Formula & Case & Theory & Remark & Isotropic hf interaction constant a of ⁶⁹Ga [MHz] & Axial hyperfine coupling constant b of ⁶⁹Ga (with A∥ = a + 2b) [MHz] \\
\hline
wurtzite gallium nitride & gallium vacancy paired with sulfur at the nitrogen position, charge 0, spin 1, about C1 symmetry, nucleus: Ga with 4 N at 1.93 to 1.97 Å, 1.93 Å from the atom with the most spin & r²SCAN on HSE06 geometries & the isotropic part lacks core polarization; in a test radical the isotropic part was over 25% off the all-electron value & -48.8 & 0.52 \\
monoclinic gallium oxide & vanadium at the gallium position, charge 0, spin 1, on the Ga site with 6 O at a mean 2.00 Å, about Cs symmetry, nucleus: Ga with 6 O at 1.94 to 2.08 Å, 3.11 Å from the atom with the most spin, mean of 2 alike & HSE06 & the isotropic part lacks core polarization & 18.2 & 0.79 \\